Computed values

1. low-density amorphous structure of InGaZnO$_4$ at 5.24 grams per cubic centimetre, O atom (bonded to 2 In and 2 Zn; 3.39 Å from the defect) at an O vacancy (charge 0; the missing O was bonded to 1 In, 1 Ga and 1 Zn; nearest metals Ga at 1.4 Å, Zn at 1.8 Å, In at 2.2 Å, Zn at 3.0 Å and In at 3.5 Å): LAK on r²SCAN geometries (remark: such values missed their lab check; a learned potential made the glass; the sign means little, as η is near 1) quadrupole coupling C_Q of ¹⁷O 3.05 MHz